{"formula": "In2NP", "sg": "P-6m2, hexagonal", "xc": "PBE+D3(BJ)", "remark": "doubtful", "density of states N(E) averaged over approximately E_F ± 0.2 eV [states/eV per atom]": 0.185}
{"formula": "HfTi3Si4", "sg": "Pmmm, orthorhombic", "xc": "r2SCAN+D3(BJ)", "density of states N(E) averaged over approximately E_F ± 0.2 eV [states/eV per atom]": 0.502}
{"formula": "Pt3Pd4NiSi8", "sg": "Pm, monoclinic", "case": "uniaxial strain ε = +1.5% along [100]", "xc": "DFT-r2SCAN", "calculated bandgap [eV]": 0.00}
{"formula": "In2GaAs2Sb", "sg": "Imm2, orthorhombic", "xc": "DFT-PBE", "atomic volume [Å³/atom]": 29.8}
{"formula": "CdHgSe2", "sg": "P-4m2, tetragonal", "xc": "DFT-r2SCAN", "remark": "without LO-TO splitting", "ω_max(Γ) [cm^-1]": 178}
{"formula": "In8As5Sb3", "sg": "Pm, monoclinic", "case": "under biaxial strain of -1.5% in the (100) plane", "xc": "DFT-PBE", "longest In–neighbour distance in the first coordination sphere [angstrom]": 2.868, "ε_zz (z normal to the (100) plane) [%]": 1.042}
{"formula": "Hf4TiTa5Si6", "sg": "P3, trigonal", "xc": "PET-OMAD-S (machine-learned potential)", "bulk modulus B [GPa]": 166}
{"formula": "BaSrTiNbO6", "sg": "F-43m, cubic", "case": "in the unit cell of BaSrHfNbO6", "xc": "DFT-r2SCAN", "density of states N(E) averaged over approximately E_F ± 0.2 eV [states/eV per atom]": 0.236}